Within AM05, InAg6Al (space group P4/mmm) is found to have a D(E) averaged from about 0.4 eV below to about 0.4 eV above E_F of 0.290 states/eV per atom.

A neutral interstitial H atom in LaTa4O12 (space group Im-3m, No. 229) (34 atoms per supercell, pure elements as reference) was studied in optPBE-vdW (remark: doubtful: it includes the strain energy of another functional's geometry), where its energy of formation equals 2.5 eV.

V3Mo2Ru (space group P4/mmm, No. 123) was studied in r2SCAN+SOC, where its formation energy per atom equals -0.2 eV/atom.

Sb substituting for Sn in AgCu4Sn (space group F-43m) (1 in 4) was studied in r²SCAN, where its D(E) averaged from about 0.4 eV below to about 0.4 eV above E_F equals 0.336 states/eV per atom.

Substitutional Ge on the In site (site 1 of 4) in In8P7As (space group Pmmm, No. 47) (substituted fraction x = 1/16) was studied in GGA-PBEsol, where its D(E) averaged from about 0.4 eV below to about 0.4 eV above E_F equals 0.466 states/eV per atom.

CdHg3Se3Te (space group R3m, No. 160) was studied in TASK, where its harmonic average of the effective mass of holes over crystal directions equals 0.085 m₀.

Within GGA-PBEsol, the (11-20) surface plane of KCuSe (space group P63/mmc, No. 194) (4.1 Å thick layer) is found to have a surface energy per unit area of 0.4 J/m^2.

The (11-20) surface plane of AgCu (space group R-3m, No. 166) (8.3 Å thick layer) was studied in rMS-RPBEl, where its WF equals 4.1 eV.